Calculated properties

Calculations on the Sc(Ga)–V(Ga) complex in wurtzite gallium(III) nitride (charge -2, spin 1/2, about C1 symmetry, nucleus: Ga with 4 N at 1.95 Å, 3.49 Å from the atom with the most spin) with hybrid DFT (HSE06) (remark: the isotropic part lacks core polarization) yield a Fermi contact term for ⁶⁹Ga of -7.35 MHz and a ⁶⁹Ga anisotropic hyperfine parameter b (A∥ = a + 2b) of 0.47 MHz.

With r2SCAN on HSE06 geometries, we obtain for the Mg(Ga)–N(O) complex in beta-gallia (C2/m, monoclinic) (charge +3, spin 1/2, on the O site with 3 Ga at a mean 1.91 Å and the Ga site with 6 O at a mean 2.00 Å, about C1 symmetry, nucleus: Ga with 6 O at 1.89 to 2.25 Å, 3.01 Å from the atom with the most spin) (remark: the isotropic part lacks core polarization; in a test radical the isotropic part was over 25% off the all-electron value) a Fermi contact term for ⁶⁹Ga of 9.06 MHz and a ⁶⁹Ga anisotropic hyperfine parameter b (A∥ = a + 2b) of 1.00 MHz.